Compound, Symmetry, Method, Result
Ho6ScSe8, Fm-3m, r²SCAN, phonon-limited resistivity at 300 K along the most conductive direction (r2SCAN) 35.71 μΩ-cm
rhombohedral SnLi4, #166, r²SCAN, phonon-limited resistivity at 300 K along the most conductive direction (r2SCAN) 34.96 μΩ-cm
Li2PdH2, I4/mmm, r²SCAN, phonon-limited resistivity at 300 K along the most conductive direction (r2SCAN) 7.35 μΩ-cm; resistivity anisotropy ρ_max/ρ_min (r2SCAN) 18.38; r2SCAN electron-phonon resistivity at 77 K in the Ziman approximation 0.78 μΩ-cm; phonon-limited TCR at 300 K 0.560 % per K; Drude relaxation time at 300 K (r2SCAN) 43.1 fs; r2SCAN plasma frequency 3.25 eV
orthorhombic GaZr3N, #63, r²SCAN, phonon-limited resistivity at 300 K along the most conductive direction (r2SCAN) 17.46 μΩ-cm
monoclinic Th4SiAs3, #13, r²SCAN, phonon-limited resistivity at 300 K along the most conductive direction (r2SCAN) 19.82 μΩ-cm
hexagonal V2SiC, #194, r²SCAN, phonon-limited resistivity at 300 K along the most conductive direction (r2SCAN) 21.59 μΩ-cm
orthorhombic Sn3Li4, #71, r²SCAN, phonon-limited resistivity at 300 K along the most conductive direction (r2SCAN) 10.01 μΩ-cm
HfTa3C4, Pm-3m, r²SCAN, "phonon-limited resistivity at 300 K along the most conductive direction (r2SCAN) 19.74 μΩ-cm; resistivity anisotropy ρ_max/ρ_min (r2SCAN) 1.00; r2SCAN electron-phonon resistivity at 77 K in the Ziman approximation 3.19 μΩ-cm; temperature coefficient of resistivity (TCR) due to electron-phonon scattering at 300 K, calculated with r2SCAN 0.396 % per K; Drude relaxation time at 300 K (r2SCAN) 4.5 fs; r2SCAN plasma frequency 7.43 eV"
rhombohedral MgSc2O, #166, r²SCAN, "phonon-limited resistivity at 300 K along the most conductive direction (r2SCAN) 46.08 μΩ-cm; resistivity anisotropy ρ_max/ρ_min (r2SCAN) 1.29; r2SCAN electron-phonon resistivity at 77 K in the Ziman approximation 4.56 μΩ-cm; temperature coefficient of resistivity (TCR) due to electron-phonon scattering at 300 K, calculated with r2SCAN 0.406 % per K; Drude relaxation time at 300 K (r2SCAN) 10.3 fs; r2SCAN plasma frequency 3.09 eV"
Zr3InN, Cmcm, r²SCAN, "phonon-limited resistivity at 300 K along the most conductive direction (r2SCAN) 17.06 μΩ-cm; resistivity anisotropy ρ_max/ρ_min (r2SCAN) 5.38; r2SCAN electron-phonon resistivity at 77 K in the Ziman approximation 4.67 μΩ-cm; temperature coefficient of resistivity (TCR) due to electron-phonon scattering at 300 K, calculated with r2SCAN 0.379 % per K; Drude relaxation time at 300 K (r2SCAN) 11.6 fs; r2SCAN plasma frequency 3.55 eV"
orthorhombic Zn2Sm, #74, r²SCAN, phonon-limited resistivity at 300 K along the most conductive direction (r2SCAN) 50.08 μΩ-cm
monoclinic Nb2Ta4C5, #12, r²SCAN, phonon-limited resistivity at 300 K along the most conductive direction (r2SCAN) 29.39 μΩ-cm
orthorhombic GaTi4N2, #63, r²SCAN, phonon-limited resistivity at 300 K along the most conductive direction (r2SCAN) 19.22 μΩ-cm
Ag3ZnIn, P-1, r²SCAN, phonon-limited resistivity at 300 K along the most conductive direction (r2SCAN) 7.64 μΩ-cm
orthorhombic AlNi2Sc6, #71, r²SCAN, "phonon-limited resistivity at 300 K along the most conductive direction (r2SCAN) 148.01 μΩ-cm; resistivity anisotropy ρ_max/ρ_min (r2SCAN) 2.60; phonon-limited electrical resistivity at 77 K from the Ziman formula 39.74 μΩ-cm; temperature coefficient of resistivity (TCR) due to electron-phonon scattering at 300 K, calculated with r2SCAN 0.358 % per K; Drude relaxation time at 300 K (r2SCAN) 9.1 fs; r2SCAN plasma frequency 1.51 eV"
TiV5C6, C2/m, r²SCAN, phonon-limited resistivity at 300 K along the most conductive direction (r2SCAN) 39.75 μΩ-cm